Task: estimate the r²SCAN result for GaAu2La (P63/mmc, no. 194).
Answer: NN Au–Ga separation 2.78 Å and NN La–Au separation 3.13 Å

Task: estimate the r2SCAN+rVV10 result for TaS4I (C2/c).
Answer: nearest-neighbour spacing d(S–S) 2.10 Å, NN Ta–S separation 2.50 Å and nearest-neighbour spacing d(I–I) 3.13 Å

Q: What does r²SCAN give for MnCu3S4 (P-43m, no. 215)?
A: The NN Mn–S separation is 2.18 Å and the NN Cu–S separation is 2.29 Å.

Task: estimate the r2SCAN+U result for sillenite CrBi12O20.
Answer: NN Cr–O separation 1.78 Å and NN Bi–O separation 2.08 Å